When NiSr$_4$O$_6$ (R-3c) is calculated with DFT-r2SCAN, the formation energy is -2.5 eV per atom.

When Ni$_4$Fe$_5$ (C2/m) is calculated with DFT-r2SCAN, the formation energy is 0.0 eV per atom.

We ran DFT-r2SCAN on MgLaGe (P4/nmm) and found that its largest atomic moment is 0.31 μB, its magnetisation is 0.13 T, its size of the spin polarisation at Fermi level is 14 % and its lead of parallel spins over the best other order is 16 meV per magnetic atom.

When Ga2PBr3 (I-42d) is calculated with DFT-r2SCAN, the density is 4.05 g/cm³, the energy above competing phases is 27 meV/atom and the cohesive energy is 2.95 eV/atom.

We ran r²SCANh on MnAlSi62 (R3m) (remark: the magnetic order is undecided) and found that its largest atomic moment is 3.51 μB and its magnetisation is 0.02 T.

When Mo$_2$WK$_2$O$_{10}$ (P2$_1$2$_1$2$_1$) is calculated with r²SCAN+U+rVV10, the formation energy is -2.1 eV per atom.

We ran DFT-r2SCAN on CuNb$_6$Te (Pm-3) and found that its magnetic moment is 0.0 μB per atom.

We ran DFT-r2SCAN on a (001)-oriented surface of ZnZrSb$_2$ (Pmmn) and found that its surface energy is 0.6 J/m².

When Al$_{15}$Cu$_{16}$AsTe$_{16}$S$_{16}$ (P1) (non-spin-polarized) is calculated with B3LYP, the formation energy is -0.8 eV per atom.

When SrB5C2N2H3 (Cmc21) is calculated with a calculation of effective masses (r²SCAN on HSE06's structure, without spin-orbit coupling), the electron mass in the lightest direction is 0.37 mₑ, the electron mass in the heaviest direction is 1.21 mₑ, the density-of-states mass of the electrons is 0.97 mₑ, the electrons' distance to the next band at their edge is 1.28 eV, the electrons' least distance to the next band, among the states near their edge is 1.04 eV and the distance from the electrons' edge to the other spin's is 0.00 eV.

We ran r²SCAN+rVV10 on TaNb$_5$O$_{24}$P$_4$F$_2$ (P2$_1$/c) and found that its bulk modulus is 67 GPa.

We ran DFT-r2SCAN on Pt$_4$V$_3$ (I4/mmm) and found that its density is 15.41 g/cm³, its energy above competing phases is 34 meV/atom, its cohesive energy is 5.87 eV/atom and its states at Fermi level is 0.73 per eV per atom.

When CuNaS (P6$_3$/mmc) is calculated with DFT-r2SCAN, the formation energy is -0.8 eV per atom.

When MoW$_{12}$Ta$_3$N$_{24}$ (P6$_3$/mcm) is calculated with DFT-r2SCAN, the magnetic moment is 0.0 μB per atom.

When SrNa$_2$O$_2$ (P-3m1) is calculated with DFT-r2SCAN, the volume is 15 Å³ per atom.

When a (211)-oriented surface of AlCd$_2$RbTe$_4$ (I-42m) is calculated with r²SCAN+rVV10 (remark: perhaps lowered by a distortion), the surface energy is 0.3 J/m².